{"compound": "AlB2-type B2V", "system": "(10-11) slab, 15.6 Å thick film", "method": "DFT-PBEsol", "surface energy σ [J m-2]": 2.45}
{"compound": "Ag4LaMg5", "space_group": "P4/mmm", "system": "neutral missing lanthanum atom, simulation box of 40 atoms", "method": "TM", "density of electronic states g(E) within roughly 0.4 eV on either side of the Fermi level [states/eV per atom]": 0.408}
{"compound": "CMo3P", "space_group": "Cmcm", "method": "DFT-r2SCAN", "mass per unit volume [g/cm³]": 8.605, "mean nearest-neighbour (NN) spacing [Å]": 2.178, "length of lattice vector a [Å]": 3.191, "b-axis length [Å]": 10.33, "c lattice constant [Å]": 7.747, "mean P–neighbor distance (8 nearest neighbors) [Å]": 2.512}
{"compound": "ScTeS", "space_group": "Cmcm", "system": "Br substituting for Te, 1 in 12", "method": "optB88-vdW", "density of electronic states g(E) within roughly 0.4 eV on either side of the Fermi level [states/eV per atom]": 0.331}
{"compound": "AgAuSn2Sb2", "space_group": "P-4m2", "method": "MACE-MPA-0 (machine-learned potential)", "bulk modulus [GPa]": 57}
{"compound": "AgAu4Sr2Zn3", "space_group": "C222", "system": "nickel dopant on a zinc site (5-fold site), substitution level 1/9", "method": "HSE12s", "density of electronic states g(E) within roughly 0.4 eV on either side of the Fermi level [states/eV per atom]": 0.347}
{"compound": "Nb4Ru5Co", "space_group": "C2/m", "system": "(010) surface, 8.4 Å film", "method": "DFT-HSE06", "remark": "doubtful: it includes the strain energy of another functional's geometry", "surface energy σ [J m-2]": 2.86}
{"compound": "MgNiSc2", "space_group": "P4/mmm", "system": "(110) slab, 6.8 Å thick film", "method": "DFT-HSE06", "WF [eV]": 3.37}